rhombohedral NaLiTa2O6 (#146); PBEsol; hole mass (harmonic mean over directions): 2.323 m_e
tetragonal Sn3Zn2O5 (#139); LDA; formation energy: -1.16 eV/atom
tetragonal Ca2ZrTiO6 (#123), with the lattice vectors of Sr2ZrTiO6; SevenNet-l3i5 (machine-learned potential); elastic constant C44: 67.83 GPa
Mg7Hf (Fm-3m); PBE; formation energy: 0.09 eV/atom
cubic Fe3Sn (#225), ferromagnetic (110) sheets with alternating magnetization; PBEsol; density: 9.164 g/cm³; mean distance to the nearest neighbour: 2.516 Å
orthorhombic InAlAsP (#31); PET-OMat-S (machine-learned potential); bulk modulus: 63 GPa
hexagonal TiReS2Te2 (#187); PBE+D3(BJ); density of states within about 0.2 eV of the Fermi level: 0.704 states/eV per atom; spin polarisation near the Fermi level: 25.67 %; largest spin moment on one atom: 0.393 μB
Ga6N5P (Cm); PET-MAD-S 1.6 (machine-learned potential) (remark: without LO-TO splitting); highest zone-center phonon frequency: 677 cm-1